* aqueous conversion of [ReO3(H3SiO4)(H2O)2] (octahedral, singlet, ligand bound by 1 O, protonated at O ×3) to [ReO3(H3SiO4)(H2O)] (trigonal bipyramidal, singlet, ligand bound by 1 O, protonated at O ×3), balanced by liquid water; ligand, in any protonation state: silicate: ωB97M-V/SMD//B3LYP-D4 with 12 explicit outer waters and a learned potential's vibrations (remark: not checked against measurements; unsure by about 10 kJ/mol) standard Gibbs energy change at 25 °C 6.0 kJ/mol